DFT results

Crystal & Symmetry & Method & Formation energy [eV/atom] \\
\hline
AuAlSe2 & C2 & r2SCAN+rVV10 & -0.6 \\
NpZr$_{3}$N$_{6}$ & R-3 & DFT-r2SCAN & -1.7 \\